{"compound": "Mg3Ni2Ge", "space_group": "Fd-3m", "method": "DFT (r2SCAN)", "magnetization M [Bohr magnetons per atom]": 0.00}
{"compound": "Na1 O6 Ru1 Y2", "space_group": "#14", "method": "DFT (r2SCAN)", "magnetization M [Bohr magnetons per atom]": 0.00}
{"compound": "Mg2Sn3O8", "space_group": "P63mc", "method": "r2SCAN+U", "magnetization M [Bohr magnetons per atom]": 0.00}
{"compound": "Cr1 La1 O6 Sb1", "space_group": "#9", "method": "r2SCANh", "magnetization M [Bohr magnetons per atom]": 0.00}
{"compound": "Al5 C3 N1", "space_group": "#194", "method": "DFT (r2SCAN)", "magnetization M [Bohr magnetons per atom]": 0.00}
{"compound": "BaPtSb", "space_group": "P-6m2", "method": "DFT (r2SCAN)", "magnetization M [Bohr magnetons per atom]": 0.00}
{"compound": "RhPt3", "space_group": "I4/mmm", "method": "OFR2", "magnetization M [Bohr magnetons per atom]": 0.00}
{"compound": "rhombohedral dysprosium oxide fluoride", "method": "r2SCANh", "remark": "4f moments left out", "magnetization M [Bohr magnetons per atom]": 0.00}